DFT results

crystal, system, theory, remark, E_diss at 0 K [eV]
the gas-phase dissociation CoCl(NH2)⁻ → CoCl⁻ + NH2, -, ωB97M-V//ωB97X-D3(BJ), not checked against measurements, 3.66
gas-phase dissociation SiH2Ph⁺ → SiHPh + H⁺, -, ωB97M-V//ωB97X-D3(BJ), not checked against measurements, 9.45
gas-phase dissociation Ru(allyl)2⁺ → Ru(allyl)⁺ + allyl, -, ωB97M-V//ωB97X-D3(BJ), "not checked against measurements; unsure, as CCSD(T) disagrees", 3.08
the gas-phase dissociation MgCp(SMe)⁺ → Mg(SMe) + Cp⁺, -, ωB97M-V//ωB97X-D3(BJ), not checked against measurements, 3.85
the gas-phase dissociation CI4⁻ → CI3⁻ + I, -, ωB97M-V//ωB97X-D3(BJ), not checked against measurements, 1.24
formation of separated Fe(CO)4⁻ and H2O from the weakly bound fragment complex Fe(CO)4(OH2)⁻ in the gas phase, -, ωB97M-V//ωB97X-D3(BJ), not checked against measurements; the double hybrid and the other functionals disagree, 0.29
WO2(OH)⁺ + OH dissociation channel of isolated WO2(OH)2⁺, -, ωB97M-V//ωB97X-D3(BJ), not checked against measurements, 3.62
gas-phase dissociation Hf(OMe)4(PH3)⁻ → Hf(OMe)4⁻ + PH3, -, ωB97M-V//ωB97X-D3(BJ), not checked against measurements; the ion is at best metastable, 0.33
Si(NSi2H6)⁺ + H dissociation pathway of isolated SiH(NSi2H6)⁺, -, ωB97M-V//ωB97X-D3(BJ), not checked against measurements, 1.22
gas-phase dissociation AlEtCl2⁻ → AlEtCl⁻ + Cl, -, ωB97M-V//ωB97X-D3(BJ), not checked against measurements, 4.28
gas-phase dissociation InMe(tBu)⁺ → In(tBu) + CH3⁺, -, ωB97M-V//ωB97X-D3(BJ), not checked against measurements, 5.28
gas-phase dissociation GeCl2(OEt)⁺ → GeCl(OEt)⁺ + Cl, -, ωB97M-V//ωB97X-D3(BJ), not checked against measurements, 3.44
the gas-phase dissociation MgCl(NHtBu)⁺ → MgCl⁺ + NHtBu, -, ωB97M-V//ωB97X-D3(BJ), not checked against measurements, 3.13
gas-phase dissociation Hf(OMe)3⁻ → Hf(OMe)2 + OCH3⁻, -, ωB97M-V//ωB97X-D3(BJ), not checked against measurements, 3.59
gas-phase dissociation MoO(OMe)2⁻ → MoO(OMe)⁻ + OCH3, -, ωB97M-V//ωB97X-D3(BJ), not checked against measurements, 3.89
gas-phase fragmentation of InHBr⁺ to Br⁺ and neutral InH, -, ωB97M-V//ωB97X-D3(BJ), not checked against measurements, 6.62
dissociation of NbOF3⁻ into NbF3⁻ and O in the gas phase, -, ωB97M-V//ωB97X-D3(BJ), not checked against measurements; a ground state's spin is unsure, 7.70
Ga(AsH3)⁺ + Cl dissociation pathway of isolated GaCl(AsH3)⁺, -, ωB97M-V//ωB97X-D3(BJ), not checked against measurements, 1.65
gas-phase dissociation Mo(NtBu)2Me⁺ → Mo(NtBu)Me⁺ + NtBu, -, ωB97M-V//ωB97X-D3(BJ), not checked against measurements, 4.46
the gas-phase dissociation Sn(CH2Ph)Cl3⁺ → SnCl3 + CH2Ph⁺, -, ωB97M-V//ωB97X-D3(BJ), not checked against measurements, 1.00
the gas-phase dissociation W(CO)3(PH3)⁻ → W(CO)3⁻ + PH3, -, ωB97M-V//ωB97X-D3(BJ), not checked against measurements, 1.26
gas-phase dissociation AlMe2(NHMe)⁻ → AlMe2 + NHMe⁻, -, ωB97M-V//ωB97X-D3(BJ), not checked against measurements; the ion is at best metastable, 3.64
gas-phase formation of Cl⁻ and CH2Cl from the loosely held adduct CH2Cl2⁻, -, ωB97M-V//ωB97X-D3(BJ), not checked against measurements, 0.37
dissociation of ReF4⁻ into ReF3⁻ and F in the gas phase, -, ωB97M-V//ωB97X-D3(BJ), not checked against measurements; a ground state's spin is unsure, 5.81
gas-phase dissociation Hf(NH2)(NMe2)3⁺ → Hf(NMe2)3⁺ + NH2, -, ωB97M-V//ωB97X-D3(BJ), not checked against measurements, 2.91
the gas-phase dissociation Ru(CO)5⁺ → Ru(CO)4⁺ + CO, -, ωB97M-V//ωB97X-D3(BJ), not checked against measurements; far from the other functionals, 1.03
the gas-phase dissociation TiH2Cl⁻ → TiH2⁻ + Cl, -, ωB97M-V//ωB97X-D3(BJ), not checked against measurements; a ground state's spin is unsure, 5.72
loss of Cl⁻ from gaseous GaCl2(OSiH3)⁻ to give GaCl(OSiH3), -, ωB97M-V//ωB97X-D3(BJ), not checked against measurements, 2.38
the gas-phase dissociation WO(NH2)⁻ → W(NH2)⁻ + O, -, ωB97M-V//ωB97X-D3(BJ), not checked against measurements; a ground state's spin is unsure, 8.00
gas-phase fragmentation of PtOF⁺ to O⁺ and neutral PtF, -, ωB97M-V//ωB97X-D3(BJ), not checked against measurements, 6.88
gas-phase dissociation Rh(acac)(C2H4)2⁺ → Rh(acac)(C2H4)⁺ + C2H4, acac: acetylacetonato, ωB97M-V//ωB97X-D3(BJ), not checked against measurements, 1.58
gas-phase dissociation GaMe3(NHMe2)⁺ → GaMe3⁺ + HNMe2, -, ωB97M-V//ωB97X-D3(BJ), not checked against measurements, 1.74